Computed values

- Sn$_3$CuAu$_2$ (P$\bar{3}$m1): PET-OMAD-S (machine-learned potential) frequency of the lowest Γ-point optical mode (negative values denote imaginary frequencies) 32.79 1/cm